Simulation summary

We ran HISS on Mg2CdHgTe4 [P3m1] and found that its calculated band gap is 1.62 eV.
When Sr3LaPd4As4 [C2/m] is calculated with vdW-DF (remark: doubtful: it includes the strain energy of another functional's geometry), the energy of mixing from LaPdAs and SrPdAs in the P63/mmc structure is -6.838 meV/atom.
We ran LDA on a substitutional Te impurity at the As site in Sc4PAsSb2 [P2/m] (1 in 4) and found that its density of states within about 0.4 eV of the Fermi level is 0.259 states/eV per atom.
When a neutral Co-on-S antisite in CoS2 [Pa-3] (24-atom cell) is calculated with PBEsol, the density of states within about 0.4 eV of the Fermi level is 0.657 states/eV per atom, the spin polarisation near the Fermi level is 9.94 %, the net spin moment of the cell is 5.67 μB and the largest spin moment on one atom is 1.404 μB.